Simulation summary

crystal; system; theory; remark; oxygen-17 quadrupolar coupling C_Q [MHz]
a-InGaZnO4 model prepared by cooling at 3 K/ps; "O atom (bonded to 2 In and 1 Ga; 3.22 Å from the defect) at interstitial H (charge -1; as H on metal; nearest metals Ga at 1.6 Å, Zn at 2.0 Å, Ga at 2.7 Å, Ga at 2.8 Å and Zn at 3.0 Å)"; HSE06 on r²SCAN geometries; "such values missed their lab check; a learned potential made the glass; usually not the lowest form at this charge"; 5.13